## Cs₄HgP₂ (R3̄m), neutral Hg antisite on the P site, vs. pure elements, 28 atoms/cell
PET-OMat-S (machine-learned potential) results
energy of formation: 1.2 eV

## In₅AlPSb₅ (P1), neutral Sb monovacancy (site 2 of 5), vs. pure elements, 36 atoms/cell
HSE06 hybrid DFT results
remark: doubtful: it includes the strain energy of another functional's geometry
energy of formation: 3.4 eV

## Zr₃Co₂In₃ (P31m), neutral In antisite on the Co site, vs. pure elements, 24 atoms/cell
GAM results
remark: doubtful: it includes the strain energy of another functional's geometry
energy of formation: 1.1 eV

## ordered GeS₀.₃₇₅Se₀.₅Te₀.₁₂₅ (Pm), neutral S monovacancy (site 3 of 3), vs. pure elements, 32 atoms/cell
rev-vdW-DF2 results
remark: doubtful: it includes the strain energy of another functional's geometry
energy of formation: 2.4 eV

## Ti₃VSi₂Ge₂ (Pmmm), neutral Ge monovacancy, vs. pure elements, 32 atoms/cell
r2SCAN+SOC results
energy of formation: 2.0 eV

## Hf2IrAl8 (P4/mmm), neutral Al-on-Hf antisite, 33-atom cell, from the pure elements
SevenNet-0 (machine-learned potential) results
energy of formation: 1.8 eV

## NbSnPtS₆ (P3m1), neutral native Sn interstitial, vs. pure elements, 36 atoms/cell
r2SCAN meta-GGA results
remark: doubtful: it includes the strain energy of another functional's geometry
energy of formation: 0.9 eV

## V₂Pd (Fd3̄m), neutral vanadium antisite on the Pd site, 24-atom simulation cell, V-rich chemical potentials
SevenNet-0 (machine-learned potential) results
energy of formation: 0.3 eV

## PdCu₅Zn₆ (Cmmm), neutral interstitial C, vs. pure elements, 36 atoms/cell
DFT (PBEsol) results
energy of formation: 2.8 eV

## Zr₃SSe₅ (P3m1), neutral S monovacancy, vs. pure elements, 36 atoms/cell
r2SCAN+D3(BJ) results
energy of formation: 4.4 eV

## ordered HgS₀.₅Se₀.₂₅Te₀.₂₅ (I4̄2m), neutral S monovacancy, vs. pure elements, 32 atoms/cell
HSE06 hybrid DFT results
remark: doubtful: it includes the strain energy of another functional's geometry
energy of formation: 0.9 eV

## Hf2In4Ga (P4/mbm), neutral In-on-Hf antisite, 28-atom cell, from the pure elements
PET-MAD-S 1.6 (machine-learned potential) results
energy of formation: 1.5 eV

## Ti₃N (R3̄c), neutral native Ti interstitial, 32-atom simulation cell, Ti-rich chemical potentials
DFT (PBEsol) results
energy of formation: 3.9 eV

## MgB2F8 (C2/m), neutral B vacancy, 33-atom cell, from the pure elements
HSE06+D3(BJ) results
remark: doubtful: it includes the strain energy of another functional's geometry
energy of formation: 14.2 eV

## W₂MoVTe₈ (P3m1), neutral W monovacancy (site 1 of 2), vs. pure elements, 36 atoms/cell
r2SCAN+rVV10 results
energy of formation: 3.2 eV

## Ta₂Se, neutral Ta monovacancy (14-fold site) in a sheet, 54-atom simulation cell, Se-rich chemical potentials
r2SCAN+SOC results
remark: doubtful: it includes the strain energy of another functional's geometry
energy of formation: 2.4 eV